Simulation summary

At the HSE06+rVV10 on r²SCAN+rVV10 geometries level, Nb single atom on pristine 1H-phase MoS2 monolayer, free-standing (remark: the same calculation in r2SCAN+rVV10 missed its lab check; a lower state that displaces an atom of the sheet isn't counted) shows an E_sheet + E_free atom − E_sheet+atom at the most stable site of 2.69 eV.

At the HSE06 (relaxed in HSE06) level, an O vacancy in amorphous Ga-Zn oxide (Ga:Zn = 2:1) (168-atom sample no. 2, Fermi level at the conduction band minimum, against ½O2) (remark: a learned potential made the glass; not checked against measurements) shows a ΔEf(min) + ΔEm(long-range) for charge state +2 of 5.12 eV.

At the scalar-relativistic CCSD(T) level, an isolated neutral Al–Hg atom pair (lowest electronic state found, classical scattering, repulsive part of the potential, vs. center-of-mass energy) (remark: not checked against measurements) shows a transport cross section at 100 eV of 4.11 Å² and a transport cross section at 300 eV of 2.53 Å².

At the r²SCAN-D4//ωB97X-D3(BJ) level, dissociative ionization of gas-phase ZrH2Cl by electron impact to give ZrH2⁺ + Cl + 2e⁻ (remark: not checked against measurements; a structure keeps a stray imaginary mode) shows a thermodynamic threshold energy at 0 K of 12.45 eV.

According to r²SCAN+rVV10, the reaction BCl* → B* + Cl* (decomposition of an adsorbed fragment; the group's Cl moves to a surface Si atom that is bonded to its site) bridging neighbouring atoms of two dimers in one row (Si and Si) on otherwise clean Si(001)-2×1 (2.36 nm² cell) (remark: a state with two lone dangling bonds may have a lower, spin-polarized form; the surface rearranged as it relaxed) has a zero-point vibrational energy (ZPVE) correction to the reaction energy of -0.01 eV.

According to r²SCAN+rVV10, a free-standing (011) film of 8 cation layers cut from polar orthorhombic (Pca21) HfO2 (polar axis c, 1×2 cell, with 3 × (OH⁻ added on the positive face and H⁺ added on the negative face) per 74 Å² cell) (remark: not checked against measurements; it may have no barrier to the lower form; sensitive to the arrangement of H; only metastable; the k-mesh can miss a band edge) has an ionization potential of the positively poled surface of 7.29 eV, an ionization energy (IE) at the face with negative polarization charge of 5.06 eV, an EA of the positively polarized surface of 4.00 eV, an electron affinity of the negative polar surface of 1.77 eV and a calculated energy band gap (counting any surface states) of 3.29 eV.

At the PBEsol ΔSCF on r²SCAN+rVV10 geometries level, a C atom (in C2H6NSi; bonded to 2 H, N and Si) of the adsorbed product of the step O-SiH(NMe2)2* → O-SiH(NMeCH2)* + HNMe2 (earlier: SiH(NMe2)3 binds at O-H and loses NMe2 as HNMe2) on am-SiO2 with a surface OH concentration of 4.1 per nm² (surface coverage 0.69 nm⁻²) (remark: its lab check passed, but had no case like this; one small patch, and a learned potential made the glass; the surface is metastable, as it has a lower form; the product may have lower forms) shows a C 1s core-electron binding energy (CEBE) from the adsorbate-free substrate's vacuum level on a scale anchored to one measured line of 290.89 eV.

According to transition-state theory on r²SCAN+rVV10, bis(ethylcyclopentadienyl)ruthenium adsorbed on a full inhibitor layer of trimethoxy(propyl)silane (bound by Si(nPr)(OMe)3 + H* → SiC5H13O2* + CH4O; 2.3 per nm²) on hydroxylated (-111) surface of monoclinic ZrO2, with 4.5 bridging OH groups per nm² (1.33 nm² surface unit cell, gas-phase pressure of 10 Pa) (remark: not checked against measurements; with estimated vibrations) has a log10 θ_mol,eq (fractional, non-reactive) at 250 °C of -8.6.

According to r²SCAN+rVV10, wurtzite Al0.67Sc0.33N with B on 8.33% of the cation sites ((0001) film at 0% biaxial strain, one quasi-random Al28Sc16B4N48 cell) has a CN_eff(Al) of 4.0, an average bond length of Al of 1.901 angstrom, a CN_eff(Sc) of 4.1, an average bond length of Sc of 2.088 angstrom, a CN_eff(B) of 2.9 and an average bond length of B of 1.508 angstrom.

At the TASK level, germanium on the gallium site near the interface of a-Al2O3 on a-InGaZnO4 (within non-crystalline InGaZnO4, 2.2 Å from interface no. 1) (remark: one site in one model; shallow levels aren't counted) shows a stable charge state across the a-InGaZnO4 band gap of 1 e.

According to PBEsol (partly with r²SCAN force constants) + T-matrix and Boltzmann transport, the indium monovacancy (V_In) in zinc-blende InP (defects of charge -3, ignoring scattering from mobile carriers) (remark: the same calculation in r2SCAN missed its lab check on dopants that give free carriers; the defect's scattering is probably a little low; the change in the bonds probably reaches beyond the atoms calculated; from a small supercell, whose images affect the defect strongly; a lower structure may have been missed; this charge state may not be the stable one) has a defect concentration giving ΔκL/κL,0 = −10% at 300 K of 8.6e+17 cm^-3 and a defect concentration giving ΔκL/κL,0 = −50% at 300 K of 1.5e+19 cm^-3.

At the PBEsol level, interstitial H in a heterostructure of amorphous HfO2 between TiN(111) electrodes carrying 5.2 extra O per square nanometre (0.9 Å from the outermost atomic plane of the electrode at interface 1, 8.6×10¹³ cm⁻²) (remark: one site in one model; includes a wider rearrangement of the stack; not checked against measurements) shows an E^f at EF of the metal electrode, vs. H2 molecules of -0.67 eV.

According to r²SCAN on r²SCAN+rVV10 geometries, the 2H polytype of MoSe2 (P63/mmc) with bromine replacing 6.25% of the selenium (2.0×10²¹ dopant atoms per cm³) (layered bulk crystal, periodic neutral dopants, pristine r2SCAN+rVV10 cell, no SOC) (remark: the same calculation in HSE06 missed its lab check) has a rigid-band optical mass m*_opt along c of the undoped crystal at matched electron density of 0.777 mₑ and a Drude effective mass transverse to the c axis of the dopant-free host with the same number of electrons in rigid bands of 0.782 mₑ.

At the PBEsol (partly with r²SCAN force constants) + T-matrix and Boltzmann transport level, Mg on Al's site in zinc-blende AlAs (F-43m) (charge -1, no free-carrier scattering, 1e20 defects/cm³) (remark: the same calculation in r2SCAN missed its lab check on dopants that give free carriers; the defect's scattering is probably a little low) shows a decrease in the lattice contribution to the thermal conductivity at 300 K of 38 % and an excess thermal resistivity at 300 K of 8.6 m K/kW.

At the PBEsol on r²SCAN+rVV10 geometries level, bulk P4mm BaTiO3 (at -2.2% biaxial strain in its (001) plane) (remark: not checked against measurements) shows an optical permittivity normal to (001) of 5.24.

At the r²SCAN level, ZnO (P63mc) with Sb on 2.78% of the Zn sites (1.2×10²¹ cm⁻³) (periodic array of neutral dopants, at the undoped r2SCAN lattice, site symmetry 3m, no spin-orbit coupling) (remark: not checked against measurements; another form is close in energy, and other methods may prefer it) shows a change in energy on doping of the lowest level arising from the conduction band edge splitting of -1.101 eV, an unfolded spectral weight of the lowest component of the split conduction band minimum of 31 %, a shift with doping of the next-to-lowest level of the split conduction band minimum (CBM) of 0.460 eV and a spectral weight of the second-lowest level of the split conduction band edge of 64 %.